Computed values

r2SCAN-L gives W substituting for Nb (site 3 of 4) in Nb2CN in P3m1 (6.25% W) a density of states within about 0.4 eV of the Fermi energy of 0.400 states/eV per atom. r²SCAN gives lutetium scandium carbide (Lu3ScC3) in No. 9 a polycrystalline shear wave velocity of 2.268 km/s and a ΘD (elastic) of 305.1 K. LDA predicts that the Zn2Cs2STe2 (110) surface in No. 12 (8.2 Å thick) has a computed band gap of 2.00 eV. HSE06 predicts that the (010) surface of PdGa3Sn in P21/m (7.8 Å film) (remark: doubtful: it includes the strain energy of another functional's geometry) has a γ_surf of 0.72 J m-2. r²SCAN predicts that a neutral aluminum vacancy defect (VAl) (next to 10 Al and 2 Ti) in intermetallic TiAl7 in No. 225 (32 atoms per supercell) has a density of states within about 0.4 eV of the Fermi energy of 0.544 states/eV per atom. r2SCAN50 gives SnPb5SeTe2S3 in Pm (remark: doubtful: it includes the strain energy of another functional's geometry) a mixing enthalpy with respect to Pm SnPb5SeTe5 and Pm SnPb5SeS5 of 33.53 meV atom⁻¹. r2SCAN+D3(BJ) predicts that ordered HfS0.5Se1.25Te0.25 in No. 6 has a unit-cell parameter a of 6.489 Å, a lattice constant b of 3.756 Å and a unit-cell edge length c of 12.58 Å. SOGGA gives a film, in (100) orientation, of intermetallic Ta2Al3 (~9 Å thick, outermost Al replaced by Ru) a density of states within about 0.2 eV of the Fermi energy of 0.673 states/eV per atom.